Simulation summary

defect chalcopyrite mercury gallium selenide, +1.5% uniaxial strain along [001] / GGA-PBEsol (remark: without LO-TO splitting) / highest phonon wavenumber at q = 0 (without LO–TO splitting) 255 cm^-1
RhPt (space group R-3m), -0.8% biaxial strain in the (0001) plane / GGA-PBE / electronic density of states near the Fermi level (within about 0.2 eV) 1.768 states/eV per atom / average v_F 4.109 10⁵ m/s / E_strain 2.889 meV atom⁻¹ / mean in-plane stress σ_∥ (positive = tensile) -3.751 GPa